With RPBE, we obtain for an isolated Co adatom on the clean, W-terminated WC(0001) surface (remark: the same calculation in r2SCAN+rVV10 missed its lab check on barriers) a hopping diffusion barrier in the easiest direction of 0.407 eV.

Calculations on an In atom (bonded to 6 O; 3.71 Å from the defect) at an O vacancy with one H 3.5 Å away (charge -1; as H on metal; the missing O was bonded to 3 In and 1 Zn; the metals nearest to the vacant site are In at 1.9 Å, In at 2.2 Å, In at 2.2 Å, In at 2.4 Å and Zn at 2.9 Å) in amorphous In-Ga-Zn-O (In:Ga:Zn = 4:2:3) with r2SCAN (remark: not checked against measurements; a learned potential made the glass; it may ionize in a larger cell; metals trap two of the electrons, and in HSE06 such forms are almost never as stable as charge +1; without the cell's charged background, about 0.2 eV higher per unit of positive charge; with the core hole its sign may differ) yield an initial-state In 1s binding-energy shift (relative to its element's mean in the defect-free film) of -0.35 eV and an initial-state In 1s binding-energy shift (relative to the same atom without the defect) of 0.00 eV.

With HSE06, we obtain for a Si vacancy near the interface of HfO2/SiO2 on Si0.75Ge0.25(001) strained to Si (1.6 Å into the Si0.75Ge0.25 from interface 4, the lower (001) face of Si0.75Ge0.25 against SiO2, at a site bonded to 4 Si) (remark: one site in one model; one charge is only metastable; the defect moves or rebonds away from this site; includes a wider rearrangement of the stack; not converged with the cell's size; this method missed its lab check) a transition level above valence band of Si0.75Ge0.25 (+2/0) of -0.30 eV, a transition level below conduction band of Si0.75Ge0.25 (+2/0) of 1.22 eV, a transition level above valence band of amorphous HfO2 (+2/0) of 3.20 eV, a transition level below conduction band of amorphous HfO2 (+2/0) of 2.36 eV, a transition level above valence band of amorphous SiO2 (+2/0) of 3.76 eV and a transition level below conduction band of amorphous SiO2 (+2/0) of 3.71 eV.

Calculations on the Be–Hf complex (Be_Al–Hf_Al) in AlN (charge -1, spin 1/2, about C1 symmetry, nucleus: Al with 4 N at 1.87 to 1.92 Å, 2.97 Å from the atom with the most spin) with r²SCAN on HSE06 geometries (remark: the isotropic part lacks core polarization) yield an isotropic ²⁷Al hyperfine coupling a of 4.30 MHz and an axial ²⁷Al hyperfine coupling b (A∥ = a + 2b) of 6.13 MHz.